We ran HSE06 on GaZnSr (11-20) (P6<sub>3</sub>/mmc, no. 194) (6.8 Å film) and found that its theoretical E<sub>g</sub> is 0.00 eV. We ran HISS+SOC on HgCdMg<sub>2</sub>Se<sub>4</sub> (010) (Cm, no. 8) (10.7 Å film) and found that its theoretical minimum direct band gap is 2.724 eV. We ran r2SCAN on V<sub>Ti</sub><sup>0</sup> in titanium trialuminide (P6<sub>3</sub>/mmc, no. 194) (48-atom cell) and found that its near-Fermi-level density of states (DOS, window half-width ≈ 0.4 eV) is 0.460 states/eV per atom. When UNa<sub>4</sub>O<sub>5</sub> (001) (I4/m, no. 87) (9.2 Å film) is calculated with r2SCAN, the ionization potential (IP) is 4.27 eV. We ran HSE06 on Ga<sub>2</sub>In<sub>3</sub>Te<sub>5</sub> (001) (I4/mmm, no. 139) (15.0 Å film) (remark: doubtful: it includes the strain energy of another functional's geometry) and found that its specific surface energy is 0.23 J/m2. When Ag<sub>Au</sub> in AuCoSr<sub>2</sub>N (P4/mmm, no. 123) (1 in 6) is calculated with HSE06, the near-Fermi-level density of states (DOS, window half-width ≈ 0.4 eV) is 0.364 states/eV per atom. We ran r2SCAN on Co<sub>3</sub>MnHf<sub>2</sub> (R-3m, no. 166) and found that its unit-cell edge length a is 4.948 Å and its lattice parameter c is 11.92 Å. We ran SCAN+rVV10 on the (100) surface of Cd5S2Se3 (I-4m2) (6.3 Å film) and found that its ionization potential (IP) is 5.89 eV.